Relaxed structures from a DFT study of interstitial O near the interface of SiO2 on the polar faces of 4H-SiC

They can include metastable forms and reference structures, such as a clean host or a free molecule. Learned potentials proposed many of the starting structures, and made any amorphous part.

A periodic cell (C91H8O64Si120, net moment 2 μB), relaxed in r2SCAN:
283
Lattice="11.0972 0 0 -0.4268 11.089 0 -0.8096 0.6209 25.9901" pbc="T T T"
C 4.069 4.612 0.468
C 4.933 1.625 0.627
C 3.165 7.601 0.598
C 7.957 1.03 0.728
C 1.884 2.371 0.748
C 0.958 5.282 0.681
C 6.163 6.845 0.669
C 8.271 9.017 0.692
C 5.301 9.819 0.746
C 2.319 10.559 0.726
C 10.849 0.102 0.754
C 10.005 3.04 0.77
C 7.031 3.88 0.765
C 9.178 6.055 0.801
C 0.168 8.274 0.769
Si 2.74 5.801 1.12
Si 3.628 2.884 1.219
Si 6.593 2.167 1.339
Si 5.732 5.116 1.282
Si 7.851 7.31 1.341
Si 4.879 8.081 1.262
Si 1.889 8.812 1.271
Si 7.029 10.313 1.258
Si 4.033 11.037 1.345
Si 1.458 0.651 1.367
Si 0.598 3.567 1.367
Si 8.733 4.308 1.382
Si -0.225 6.569 1.418
Si 9.98 9.49 1.365
Si 9.629 1.356 1.485
C 2.715 5.709 3.014
C 5 8.081 3.117
C 1.811 8.883 3.131
C 6.593 2.146 3.228
C 3.626 2.865 3.152
C 0.598 3.586 3.248
C 5.721 5.103 3.184
C 7.886 7.307 3.227
C 7.033 10.313 3.185
C 4.039 11.032 3.227
C 1.465 0.67 3.254
C 9.595 1.38 3.322
C 8.732 4.351 3.256
C -0.217 6.561 3.274
C 9.986 9.515 3.252
Si 5.307 3.384 3.834
Si 2.329 4.078 3.785
Si 7.427 5.585 3.847
Si 4.391 6.341 3.788
Si 1.55 7.039 3.819
Si 6.636 8.578 3.847
Si 6.168 0.43 3.86
Si 3.189 1.167 3.856
Si 0.198 1.891 3.916
Si 8.295 2.63 3.884
Si 10.444 4.839 3.882
Si 9.594 7.79 3.884
Si 3.608 9.317 3.9
Si 0.58 10.053 3.893
Si 8.719 10.752 3.896
O 3.195 7.664 4.227
C 5.315 3.382 5.741
C 2.34 4.127 5.716
C 7.445 5.596 5.744
C 4.474 6.33 5.748
C 6.595 8.572 5.739
C 6.176 0.431 5.757
C 3.183 1.187 5.763
C 0.198 1.9 5.792
C 8.299 2.635 5.768
C 10.441 4.849 5.766
C 1.463 7.071 5.77
C 9.581 7.809 5.77
C 3.626 9.388 5.814
C 0.615 10.039 5.778
C 8.722 10.758 5.778
Si 1.483 0.678 6.408
Si 9.579 1.399 6.389
Si 6.591 2.147 6.38
Si 3.61 2.906 6.384
Si 0.642 3.633 6.377
Si 8.73 4.363 6.372
Si 5.743 5.103 6.37
Si 2.76 5.843 6.384
Si -0.235 6.576 6.381
Si 7.863 7.327 6.367
Si 4.882 8.083 6.38
Si 1.912 8.812 6.399
Si 10.006 9.533 6.404
Si 7.014 10.286 6.401
Si 4.047 11.073 6.429
C 7.862 7.339 8.245
C 1.48 0.68 8.298
C 9.578 1.399 8.263
C 6.584 2.138 8.268
C 3.614 2.898 8.29
C 0.645 3.636 8.26
C 8.733 4.365 8.253
C 5.731 5.118 8.256
C 2.759 5.849 8.287
C -0.217 6.588 8.26
C 4.889 8.076 8.277
C 1.906 8.81 8.29
C 10.01 9.543 8.289
C 7.015 10.289 8.294
C 4.04 11.049 8.318
Si 9.159 6.121 8.839
Si 7.875 0.928 8.925
Si 1.912 2.412 8.931
Si 10.041 3.115 8.857
Si 6.997 3.866 8.851
Si 4.034 4.619 8.927
Si 1.052 5.354 8.919
Si 6.164 6.84 8.899
Si 3.188 7.575 8.923
Si 0.197 8.309 8.912
Si 8.296 9.054 8.913
Si 5.309 9.798 8.936
Si 2.334 10.537 8.929
Si -0.663 11.275 8.916
Si 4.886 1.673 8.96
C 10.052 3.104 10.721
C 6.987 3.858 10.703
C 9.161 6.128 10.689
C 7.878 0.932 10.838
C 1.909 2.419 10.84
C 4.038 4.62 10.836
C 1.051 5.352 10.831
C 6.166 6.839 10.798
C 3.192 7.578 10.832
C 0.193 8.305 10.803
C 8.296 9.054 10.809
C 5.31 9.794 10.84
C 2.327 10.535 10.817
C -0.668 11.283 10.81
C 4.882 1.666 10.886
Si 8.733 4.363 11.12
Si 1.472 0.685 11.424
Si 5.772 5.102 11.406
Si -0.258 6.57 11.412
Si 7.881 7.308 11.405
Si 1.896 8.809 11.433
Si 10.013 9.552 11.412
Si 9.588 1.435 11.466
Si 6.608 2.174 11.469
Si 3.601 2.913 11.516
Si 0.604 3.631 11.469
Si 2.764 5.854 11.468
Si 4.901 8.07 11.478
Si 7.021 10.289 11.456
Si 4.022 11.01 11.493
C 8.739 4.347 12.845
C 1.476 0.687 13.282
C 5.815 5.089 13.288
C -0.286 6.543 13.316
C 7.9 7.28 13.303
C 1.877 8.805 13.308
C 10.016 9.568 13.282
C 7.021 10.288 13.345
C 9.585 1.461 13.448
C 6.621 2.185 13.403
C 0.565 3.635 13.425
C 2.782 5.868 13.376
C 4.918 8.063 13.422
C 4.019 10.989 13.415
C 3.582 2.93 13.479
Si 7.636 5.447 13.819
Si 8.356 2.888 13.904
Si 10.196 4.802 13.871
Si 4.553 6.307 13.942
Si 1.42 7.082 13.914
Si 9.596 7.824 13.868
Si 0.618 10.054 13.903
Si 8.729 10.787 13.949
Si 6.168 0.434 13.98
Si 3.163 1.156 13.979
Si 0.226 1.883 14.01
Si 5.347 3.421 13.982
Si 6.661 8.535 13.982
Si 3.555 9.225 14.048
Si 2.246 4.203 14.059
C 8.72 4.417 15.17
H 1.258 7.157 15.361
O 9.538 7.957 15.5
O 6.05 0.43 15.596
O 2.959 1.035 15.612
O 5.509 3.63 15.615
O 4.787 6.169 15.573
O 6.987 8.574 15.617
O 0.67 10.221 15.551
O 8.734 10.53 15.583
O 0.432 1.67 15.672
O 1.991 4.486 15.676
O 3.323 8.948 15.665
Si 1.533 0.554 16.24
Si 8.485 9.019 16.151
H 8.7 4.458 16.256
Si 5.182 4.919 16.541
H 10.4 1.756 17.099
Si 2.394 5.135 17.114
O 2.437 6.751 17.112
Si 3.078 8.246 17.123
Si 6.219 0.746 17.157
O 7.444 1.786 17.314
O 3.876 4.573 17.429
O 6.272 5.285 17.671
O 8.752 8.966 17.719
O 4.882 1.452 17.759
O 4.544 8.174 17.788
O 1.224 11.51 17.841
O 6.082 10.405 17.878
O 10.011 1.528 17.955
O 2.094 9.109 18.078
O 1.492 4.577 18.336
Si 8.601 2.152 18.384
O 8.718 3.774 18.519
Si 5.576 9.064 18.641
O 8.947 6.481 18.701
Si 8.387 7.986 18.948
Si 1.475 10.327 18.95
O 6.775 8.063 19.056
Si 4.554 2.212 19.157
O 2.99 2.597 19.284
Si 5.882 5.038 19.268
O 5.488 3.481 19.424
Si 8.701 5.076 19.486
O 0.057 10.012 19.647
Si 1.877 3.695 19.657
H 4.831 5.931 19.745
O 8.151 1.446 19.771
O 4.838 9.549 19.98
O 7.23 5.229 20.146
O 0.523 2.986 20.197
O 2.495 10.669 20.183
O 4.963 1.159 20.305
O 9.043 8.581 20.286
O 9.804 4.866 20.642
Si 4.051 10.759 20.678
Si 10.088 9.69 20.817
O 2.429 4.646 20.879
Si 8.663 1.162 21.272
Si -0.52 3.596 21.292
O 9.252 10.986 21.307
O 9.513 2.473 21.723
O 1.036 6.688 21.745
O -0.231 9.025 22.075
O 7.347 0.921 22.203
Si 1.644 5.242 22.173
O 4.519 10.651 22.226
O 0.405 4.21 22.497
Si 0.177 7.627 22.748
Si 5.624 11.511 23.061
O 9.938 6.795 23.184
O 2.532 5.509 23.499
O 5.225 1.558 23.823
O 1.131 7.897 24.037
O 8.799 4.448 24.08
O 4.117 3.687 24.186
O 3.936 8.17 24.248
O 2.628 1.577 24.337
O 9.754 2.026 24.309
O 5.088 5.978 24.276
O 6.68 8.241 24.255
O 2.375 10.101 24.307
O 8.712 10.366 24.326
O 6.166 10.645 24.3
O -0.004 11.242 24.313
Si 9.558 5.866 24.447
Si 3.69 5.161 24.583
Si 4.079 2.198 24.733
Si 2.437 8.545 24.737
Si 5.327 7.498 24.791
Si 7.318 9.66 24.826
Si 1.5 11.317 24.874
Si 9.631 11.622 24.877
Si 8.782 3.114 25.034
O 7.435 2.128 25.319
O -0.128 5.638 25.251
O 8.524 6.751 25.341
H 0.993 3.004 25.643
H 4.464 10.481 25.644
H 6.256 4.487 25.661
H -0.689 8.839 25.664

A periodic cell (C91H8O64Si120, charge -1, net moment 1 μB), relaxed in r2SCAN:
283
Lattice="11.0972 0 0 -0.4268 11.089 0 -0.8096 0.6209 25.9901" pbc="T T T"
C 4.062 4.62 0.42
C 3.163 7.645 0.547
C 4.936 1.645 0.626
C 0.958 5.295 0.623
C 6.191 6.875 0.62
C 7.961 1.042 0.726
C 1.889 2.384 0.746
C 7.039 3.891 0.722
C 8.283 9.03 0.682
C 5.306 9.832 0.728
C 2.323 10.564 0.734
C 10.854 0.117 0.751
C 10.01 3.054 0.761
C 9.182 6.068 0.795
C 0.186 8.293 0.787
Si 2.733 5.85 1.03
Si 3.631 2.912 1.205
Si 5.732 5.15 1.221
Si 6.598 2.187 1.33
Si 7.855 7.323 1.329
Si 4.882 8.077 1.255
Si 1.907 8.816 1.312
Si 7.031 10.322 1.252
Si 4.041 11.047 1.341
Si 1.467 0.665 1.367
Si 0.607 3.588 1.355
Si 8.731 4.321 1.371
Si -0.217 6.578 1.402
Si 9.988 9.501 1.365
Si 9.634 1.371 1.481
C 2.626 5.81 2.907
C 5.772 5.086 3.115
C 4.9 8.126 3.13
C 6.594 2.155 3.223
C 3.625 2.916 3.151
C 0.614 3.604 3.24
C 8.737 4.359 3.249
C 7.869 7.322 3.223
C 1.918 8.796 3.216
C 7.041 10.312 3.178
C 4.036 11.043 3.226
C 1.475 0.667 3.25
C 9.603 1.391 3.32
Si 4.4 6.334 3.271
C -0.233 6.574 3.265
C 10.006 9.522 3.25
Si 6.174 0.43 3.841
Si 3.193 1.191 3.839
Si 5.32 3.413 3.823
Si 2.334 4.16 3.781
Si 7.426 5.591 3.835
Si 1.508 7.042 3.813
Si 6.577 8.572 3.816
Si 3.629 9.296 3.843
Si 0.214 1.898 3.903
Si 8.297 2.639 3.876
Si 10.448 4.846 3.871
Si 9.579 7.801 3.87
Si 0.633 10.019 3.867
Si 8.73 10.752 3.882
O 3.929 6.222 4.834
C 6.176 0.425 5.748
C 5.32 3.402 5.744
C 2.347 4.145 5.736
C 7.452 5.596 5.747
C 1.5 7.061 5.749
C 6.597 8.576 5.737
C 3.193 1.181 5.755
C 0.209 1.902 5.789
C 8.302 2.635 5.767
C 10.449 4.85 5.764
C 9.589 7.808 5.767
C 3.623 9.296 5.759
C 0.633 10.029 5.771
C 8.734 10.761 5.774
C 4.495 6.362 6.123
Si 1.49 0.672 6.394
Si 9.587 1.401 6.38
Si 6.589 2.147 6.372
Si 3.615 2.911 6.378
Si 0.649 3.636 6.378
Si 8.738 4.364 6.369
Si -0.21 6.579 6.37
Si 7.867 7.331 6.36
Si 1.918 8.786 6.381
Si 10.019 9.532 6.391
Si 7.025 10.288 6.389
Si 4.043 11.03 6.382
Si 5.785 5.086 6.45
Si 2.744 5.842 6.484
Si 4.917 8.128 6.466
C 1.484 0.674 8.296
C 9.581 1.395 8.263
C 6.586 2.133 8.27
C 3.616 2.896 8.295
C 0.642 3.631 8.272
C 8.734 4.359 8.262
C 5.748 5.105 8.323
C -0.217 6.582 8.262
C 7.863 7.337 8.251
C 4.898 8.094 8.347
C 1.912 8.797 8.289
C 10.016 9.538 8.287
C 7.019 10.287 8.296
C 4.04 11.028 8.296
C 2.72 5.835 8.377
Si 9.161 6.118 8.841
Si 7.879 0.922 8.921
Si 4.884 1.66 8.944
Si 1.912 2.407 8.931
Si 10.041 3.109 8.86
Si 7.006 3.853 8.879
Si 6.173 6.84 8.928
Si 0.2 8.302 8.909
Si 8.3 9.051 8.911
Si 2.335 10.526 8.92
Si -0.659 11.269 8.911
Si 4.029 4.613 8.954
Si 1.031 5.344 8.958
Si 3.184 7.569 8.953
Si 5.316 9.806 8.96
C 10.051 3.097 10.73
C 6.993 3.844 10.729
C 9.159 6.122 10.698
C 7.881 0.925 10.842
C 1.908 2.414 10.848
C 6.169 6.835 10.826
C 0.193 8.297 10.81
C 8.297 9.049 10.816
C 2.328 10.528 10.819
C -0.666 11.277 10.812
C 4.882 1.656 10.886
C 4.039 4.612 10.863
C 1.036 5.342 10.866
C 3.192 7.575 10.86
C 5.313 9.799 10.863
Si 8.737 4.357 11.133
Si 1.473 0.679 11.425
Si 5.774 5.093 11.422
Si -0.264 6.566 11.427
Si 7.884 7.304 11.416
Si 1.895 8.805 11.441
Si 10.014 9.546 11.414
Si 9.589 1.428 11.467
Si 6.608 2.163 11.476
Si 3.601 2.903 11.521
Si 0.6 3.621 11.482
Si 2.759 5.847 11.483
Si 4.902 8.068 11.492
Si 7.025 10.285 11.464
Si 4.021 11.006 11.499
C 8.744 4.344 12.858
C 1.476 0.68 13.288
C 5.817 5.082 13.306
C -0.288 6.54 13.334
C 7.902 7.276 13.318
C 1.875 8.802 13.319
C 10.015 9.563 13.29
C 6.62 2.176 13.415
C 0.564 3.626 13.439
C 2.781 5.863 13.393
C 4.918 8.059 13.44
C 7.023 10.283 13.356
C 4.016 10.985 13.424
C 9.585 1.456 13.454
C 3.582 2.921 13.489
Si 7.638 5.442 13.832
Si 8.357 2.882 13.911
Si 10.198 4.797 13.886
Si 1.419 7.078 13.925
Si 9.596 7.822 13.881
Si 0.616 10.049 13.91
Si 6.166 0.427 13.987
Si 3.162 1.15 13.986
Si 0.225 1.876 14.017
Si 5.347 3.413 13.992
Si 4.552 6.302 13.954
Si 6.661 8.531 13.993
Si 8.73 10.783 13.956
Si 2.247 4.196 14.065
Si 3.553 9.221 14.056
C 8.721 4.409 15.183
H 1.257 7.157 15.372
O 9.539 7.959 15.514
O 6.042 0.417 15.604
O 2.956 1.029 15.621
O 5.502 3.621 15.629
O 4.783 6.164 15.587
O 6.986 8.573 15.63
O 0.667 10.215 15.56
O 8.734 10.53 15.593
O 0.428 1.662 15.682
O 1.992 4.476 15.684
O 3.318 8.947 15.676
Si 1.53 0.547 16.246
Si 8.484 9.02 16.16
H 8.699 4.448 16.269
Si 5.176 4.912 16.551
H 10.394 1.749 17.094
Si 2.389 5.129 17.119
O 2.431 6.746 17.123
Si 3.073 8.241 17.13
Si 6.213 0.741 17.16
O 7.439 1.78 17.311
O 3.87 4.57 17.443
O 6.266 5.278 17.683
O 8.745 8.968 17.73
O 4.879 1.45 17.763
O 4.541 8.165 17.791
O 1.224 11.504 17.848
O 6.075 10.402 17.887
O 10.005 1.528 17.953
O 2.092 9.103 18.088
O 1.477 4.567 18.331
Si 8.594 2.149 18.381
O 8.708 3.772 18.515
Si 5.567 9.059 18.647
O 8.934 6.477 18.7
Si 8.379 7.983 18.954
Si 1.468 10.32 18.958
O 6.767 8.06 19.064
Si 4.544 2.206 19.161
O 2.98 2.591 19.279
Si 5.875 5.029 19.279
O 5.479 3.473 19.434
Si 8.694 5.071 19.486
O 0.043 10.007 19.639
Si 1.865 3.688 19.653
O 8.14 1.445 19.766
H 4.827 5.925 19.757
O 4.818 9.541 19.978
O 0.514 2.975 20.191
O 7.225 5.22 20.152
O 2.482 10.661 20.196
O 4.948 1.15 20.306
O 9.037 8.573 20.291
O 9.804 4.861 20.632
Si 4.04 10.751 20.689
Si 10.079 9.688 20.818
O 2.417 4.645 20.865
Si 8.65 1.161 21.27
Si -0.526 3.59 21.29
O 9.239 10.984 21.293
O 9.502 2.472 21.712
O 1.014 6.682 21.731
O -0.231 9.03 22.066
O 7.332 0.926 22.191
Si 1.635 5.243 22.165
O 4.525 10.641 22.227
O 0.401 4.203 22.487
Si 0.171 7.629 22.744
Si 5.619 11.513 23.069
O 9.917 6.811 23.165
O 2.534 5.505 23.474
O 5.205 1.553 23.815
O 1.144 7.907 24.008
O 8.769 4.455 24.058
O 4.148 3.699 24.154
O 5.081 6.01 24.235
O 3.942 8.21 24.21
O 6.688 8.272 24.198
O 9.755 2.045 24.3
O 2.365 10.138 24.26
O 8.719 10.386 24.313
O 6.179 10.668 24.305
O -0.002 11.267 24.311
O 2.617 1.607 24.352
Si 9.523 5.876 24.425
Si 3.701 5.168 24.559
Si 4.077 2.22 24.735
Si 2.443 8.587 24.712
Si 5.334 7.532 24.755
Si 7.33 9.671 24.818
Si 1.5 11.335 24.883
Si 9.633 11.642 24.879
Si 8.779 3.128 25.03
O -0.164 5.624 25.207
O 7.44 2.132 25.311
O 8.503 6.763 25.327
H 0.997 3.014 25.64
H 6.294 4.463 25.62
H 4.474 10.518 25.628
H -0.645 8.873 25.681

A periodic cell (C91H8O64Si120, charge -1, net moment 1 μB), relaxed in r2SCAN:
283
Lattice="11.0972 0 0 -0.4268 11.089 0 -0.8096 0.6209 25.9901" pbc="T T T"
C 4.063 4.628 0.48
C 3.166 7.6 0.539
C 4.93 1.641 0.587
C 6.161 6.855 0.648
C 10.85 0.104 0.738
C 7.961 1.038 0.726
C 1.886 2.381 0.742
C 0.969 5.298 0.711
C 0.128 8.265 0.675
C 8.267 9.024 0.677
C 5.326 9.821 0.706
C 2.301 10.568 0.667
C 10.014 3.047 0.771
C 7.032 3.885 0.762
C 9.171 6.054 0.799
Si 2.756 5.853 1.133
Si 3.629 2.893 1.212
Si 1.851 8.8 1.181
Si 1.465 0.651 1.346
Si 6.588 2.169 1.325
Si 5.738 5.132 1.272
Si 7.843 7.316 1.33
Si 4.863 8.098 1.263
Si 9.976 9.485 1.345
Si 7.031 10.318 1.251
Si 4.029 11.025 1.278
Si 0.608 3.576 1.371
Si 8.732 4.31 1.383
Si -0.235 6.584 1.404
Si 9.634 1.357 1.481
C 1.77 8.762 3.011
C 3.619 2.897 3.147
C 2.752 5.851 3.107
C 4.914 8.04 3.138
C 4.049 11.08 3.147
C 1.477 0.652 3.24
C 6.596 2.146 3.218
C 5.725 5.108 3.179
C 7.872 7.316 3.218
C 9.984 9.517 3.234
C 7.024 10.307 3.181
C 9.606 1.382 3.319
C 0.621 3.603 3.252
C 8.732 4.349 3.257
C -0.233 6.559 3.263
Si 3.545 9.291 3.32
Si 6.15 0.423 3.837
Si 3.202 1.16 3.833
Si 5.31 3.382 3.822
Si 2.346 4.13 3.801
Si 7.432 5.595 3.839
Si 4.455 6.358 3.802
Si 1.485 7.096 3.806
Si 6.575 8.56 3.818
Si 0.624 9.991 3.838
Si 0.221 1.882 3.905
Si 8.298 2.625 3.874
Si 10.444 4.839 3.874
Si 9.58 7.8 3.866
Si 8.72 10.741 3.879
O 3.087 9.196 4.885
C 5.318 3.384 5.737
C 2.351 4.129 5.727
C 7.446 5.594 5.741
C 4.46 6.36 5.727
C 1.499 7.091 5.741
C 6.598 8.559 5.736
C 6.174 0.424 5.751
C 3.2 1.158 5.758
C 0.212 1.891 5.789
C 8.306 2.631 5.765
C 10.45 4.851 5.764
C 9.59 7.803 5.762
C 0.631 10.012 5.772
C 8.728 10.75 5.773
C 3.658 9.32 6.174
Si 1.492 0.651 6.393
Si 9.587 1.391 6.378
Si 6.594 2.143 6.37
Si 3.618 2.891 6.377
Si 0.648 3.627 6.371
Si 8.735 4.362 6.365
Si 5.732 5.115 6.355
Si 2.765 5.858 6.371
Si -0.206 6.583 6.366
Si 7.875 7.324 6.358
Si 10.018 9.527 6.394
Si 7.016 10.276 6.389
Si 4.942 8.036 6.463
Si 1.898 8.794 6.482
Si 4.072 11.085 6.491
C 7.865 7.33 8.249
C 1.483 0.666 8.3
C 9.581 1.391 8.261
C 6.585 2.131 8.268
C 3.618 2.89 8.293
C 0.648 3.629 8.261
C 8.734 4.358 8.253
C 5.73 5.114 8.254
C 2.761 5.849 8.287
C -0.214 6.581 8.257
C 4.908 8.051 8.346
C 10.007 9.533 8.294
C 7.014 10.281 8.297
C 1.865 8.786 8.374
C 4.047 11.05 8.372
Si 6.997 3.86 8.844
Si 9.165 6.112 8.835
Si 7.877 0.92 8.92
Si 1.913 2.4 8.927
Si 10.043 3.107 8.853
Si 4.034 4.614 8.922
Si 1.054 5.349 8.915
Si 6.178 6.822 8.928
Si 0.176 8.295 8.947
Si 8.295 9.047 8.912
Si -0.662 11.263 8.914
Si 4.89 1.673 8.979
Si 3.182 7.567 8.951
Si 5.318 9.789 8.96
Si 2.326 10.521 8.95
C 10.051 3.096 10.723
C 6.986 3.85 10.704
C 9.162 6.118 10.693
C 7.878 0.924 10.842
C 1.909 2.411 10.845
C 4.038 4.614 10.842
C 1.051 5.346 10.836
C 6.174 6.823 10.824
C 0.176 8.291 10.837
C 8.292 9.046 10.818
C 2.324 10.528 10.84
C -0.668 11.273 10.816
C 4.883 1.664 10.905
C 3.192 7.568 10.859
C 5.311 9.787 10.863
Si 8.733 4.355 11.12
Si 1.47 0.678 11.431
Si 5.772 5.09 11.414
Si -0.262 6.558 11.425
Si 7.886 7.299 11.415
Si 1.889 8.799 11.446
Si 10.006 9.544 11.424
Si 9.587 1.427 11.464
Si 6.609 2.168 11.474
Si 3.599 2.908 11.521
Si 0.604 3.623 11.467
Si 2.763 5.845 11.477
Si 4.903 8.059 11.491
Si 7.022 10.282 11.464
Si 4.021 11.004 11.504
C 8.738 4.339 12.848
C 1.473 0.68 13.292
C 5.814 5.078 13.3
C -0.288 6.532 13.331
C 7.902 7.272 13.317
C 1.873 8.798 13.324
C 10.011 9.563 13.298
C 6.621 2.177 13.413
C 0.563 3.627 13.429
C 2.78 5.859 13.388
C 4.918 8.055 13.438
C 7.021 10.282 13.356
C 4.017 10.983 13.428
C 9.583 1.455 13.452
C 3.58 2.924 13.489
Si 7.636 5.438 13.825
Si 8.355 2.88 13.907
Si 10.194 4.792 13.877
Si 4.551 6.298 13.95
Si 1.418 7.073 13.924
Si 9.596 7.818 13.88
Si 0.614 10.048 13.913
Si 6.167 0.427 13.986
Si 3.161 1.15 13.986
Si 0.223 1.878 14.013
Si 5.346 3.412 13.989
Si 6.661 8.529 13.991
Si 8.727 10.783 13.958
Si 2.244 4.196 14.065
Si 3.553 9.219 14.056
C 8.719 4.406 15.175
H 1.257 7.146 15.372
O 9.537 7.956 15.514
O 6.051 0.422 15.604
O 2.956 1.032 15.62
O 5.505 3.621 15.626
O 4.783 6.162 15.583
O 6.985 8.571 15.628
O 0.666 10.218 15.562
O 8.73 10.531 15.594
O 0.428 1.669 15.678
O 1.987 4.478 15.685
O 3.319 8.948 15.676
Si 1.528 0.552 16.244
Si 8.483 9.019 16.158
H 8.699 4.447 16.261
Si 5.178 4.912 16.548
H 10.399 1.763 17.086
Si 2.39 5.131 17.12
O 2.434 6.748 17.122
Si 3.071 8.245 17.13
Si 6.215 0.752 17.16
O 7.444 1.789 17.312
O 3.871 4.569 17.438
O 4.88 1.471 17.75
O 6.267 5.281 17.68
O 8.742 8.973 17.728
O 4.537 8.174 17.796
O 1.221 11.511 17.846
O 10.013 1.545 17.947
O 6.066 10.415 17.895
O 2.086 9.107 18.085
O 1.485 4.578 18.341
Si 8.601 2.162 18.378
O 8.713 3.784 18.515
O 8.936 6.488 18.705
Si 5.562 9.068 18.652
Si 8.374 7.992 18.954
Si 1.464 10.326 18.954
O 6.762 8.066 19.061
Si 4.546 2.217 19.154
O 2.982 2.598 19.283
Si 5.876 5.039 19.276
O 5.478 3.484 19.437
Si 8.697 5.081 19.489
O 0.041 10.01 19.637
Si 1.872 3.699 19.664
O 8.152 1.457 19.763
H 4.829 5.936 19.752
O 4.818 9.543 19.99
O 0.518 2.99 20.201
O 7.226 5.229 20.151
O 2.48 10.671 20.189
O 4.956 1.153 20.287
O 9.024 8.59 20.291
O 9.804 4.873 20.638
Si 4.036 10.762 20.684
Si 10.075 9.696 20.816
O 2.43 4.648 20.88
Si 8.658 1.174 21.268
Si -0.523 3.605 21.299
O 9.247 10.999 21.295
O 9.505 2.485 21.717
O 1.017 6.687 21.714
O -0.242 9.027 22.061
O 7.335 0.937 22.18
Si 1.641 5.256 22.172
O 4.507 10.673 22.227
O 0.406 4.217 22.496
Si 0.177 7.63 22.734
Si 5.618 11.535 23.056
O 9.946 6.796 23.187
O 2.519 5.546 23.494
O 5.233 1.603 23.798
O 1.149 7.907 23.991
O 8.835 4.449 24.073
O 4.072 3.713 24.151
O 3.958 8.196 24.202
O 6.684 8.255 24.232
O 2.631 1.58 24.285
O 9.761 2.034 24.298
O 5.076 5.988 24.265
O 2.369 10.108 24.264
O 8.701 10.382 24.303
O 6.167 10.661 24.276
O -0.013 11.249 24.258
Si 9.573 5.872 24.46
Si 3.674 5.185 24.586
Si 4.066 2.224 24.706
Si 2.455 8.552 24.702
Si 5.331 7.51 24.78
Si 7.314 9.672 24.816
Si 1.49 11.326 24.831
Si 9.635 11.625 24.863
Si 8.797 3.12 25.037
O 7.447 2.138 25.313
O -0.107 5.675 25.267
O 8.504 6.728 25.333
H 0.995 3.016 25.637
H -0.829 8.805 25.584
H 4.523 10.459 25.605
H 6.26 4.5 25.657
